DFT results

1. bare Cu(111), reaction HfCp(NMe2)3 → Hf(C5H5)(NMe2)2* + NMe2* (HfCp(NMe2)3 = (cyclopentadienyl)tris(dimethylamido)hafnium) at a full inhibitor layer of butanoic acid (bound by nPrCOOH → C4H7O2* + ½ H2; 6.1 per nm²), less one molecule per cell,, 1.48 nm² cell, gas at 10 Pa: transition-state theory on r2SCAN+rVV10 (remark: not checked against measurements; a higher saddle may lie on the way; a surface atom is drawn up, over an unknown barrier; an unconfirmed saddle; with estimated vibrations) log10 of the attempt frequency for reaction from the adsorbed state in s⁻¹ at 250 °C 9.8, log10 of the surface reaction rate constant relative to the adsorbed state, k in s⁻¹, T = 250 °C -23.1
2. pristine Ru(0001), reaction Ru(tmm)(CO)3 → Ru(tmm)(CO)2* + CO* (Ru(tmm)(CO)3 = tricarbonyl(trimethylenemethane)ruthenium) at a full inhibitor layer of benzoic acid (bound by PhCOOH → C7H5O2* + ½ H2; 1.9 per nm²), 1.57 nm² cell, gas at 10 Pa: transition-state theory on r2SCAN+rVV10 (remark: not checked against measurements; from a constrained structure, not a true saddle; the inhibitors move aside, over an unknown barrier; the top is only an upper limit; the top may be a constrained point on the way into the layer; with estimated vibrations) log10 of the attempt frequency for reaction from the adsorbed state in s⁻¹ at 250 °C 12.8, log10 of the surface reaction rate constant relative to the adsorbed state, k in s⁻¹, T = 250 °C -2.9, log10 of the rate constant of the reverse reaction in s⁻¹ at 250 °C -5.7, base-10 logarithm of the reactive sticking coefficient, 250 °C -15.2
3. amorphous HfO₂ surface bearing 6.7 OH groups per nm², reaction O-H* + Hf(OiPr)4 → O-Hf(OiPr)3* + iPrOH (Hf(OiPr)4 = tetraisopropoxohafnium) at a full inhibitor layer of aniline (bound by aniline + OH* → C6H6N* + H2O; 4.2 per nm²), less one molecule per cell,, 1.19 nm² cell, gas at 10 Pa: transition-state theory on r2SCAN+rVV10 (remark: not checked against measurements; crowded by its periodic images; from a constrained structure, not a true saddle; one patch of a glass that a learned potential made; the true top may be higher; with estimated vibrations) log10 of the attempt frequency for reaction from the adsorbed state in s⁻¹ at 250 °C 9.1, log10 of the surface reaction rate constant relative to the adsorbed state, k in s⁻¹, T = 250 °C 0.0
4. clean TiN (100) facet, reaction RuCpEt(CO)2 → Ru(C5H5)Et(CO)* + CO* (RuCpEt(CO)2 = dicarbonyl(cyclopentadienyl)(ethyl)ruthenium) at a full inhibitor layer of acetylacetone (enol) (bound by Hacac → C5H7O2* + ½ H2; 3.4 per nm²), less one molecule per cell,, 1.78 nm² cell, gas at 10 Pa: transition-state theory on r2SCAN+rVV10 (remark: not checked against measurements; an unconfirmed saddle; its electronic state is in doubt; with estimated vibrations) log10 of the attempt frequency for reaction from the adsorbed state in s⁻¹ at 250 °C 12.0, log10 of the surface reaction rate constant relative to the adsorbed state, k in s⁻¹, T = 250 °C -6.1
5. pristine W(110), reaction Mo(MeCp)(CO)2(NO) → O* + C8H7MoNO2* (Mo(MeCp)(CO)2(NO) = dicarbonyl(methylcyclopentadienyl)(nitrosyl)molybdenum) at a full inhibitor layer of aniline (bound by aniline → C6H6N* + ½ H2; 2.7 per nm²), 1.48 nm² cell, gas at 10 Pa: transition-state theory on r2SCAN+rVV10 (remark: not checked against measurements; from a constrained structure, not a true saddle; the top is only an upper limit; the top may be a constrained point on the way into the layer; with estimated vibrations) log10 of the attempt frequency for reaction from the adsorbed state in s⁻¹ at 250 °C 8.9